First-principles data

The (100) face of Na2ZnSnS4 [I-4, no. 82] was studied in DFT-r2SCAN, where its VBM depth below vacuum equals 6.40 eV.
The (20-1) face of CdV2O6 [C2/m, no. 12] was studied in DFT-r2SCAN, where its VBM depth below vacuum equals 8.70 eV.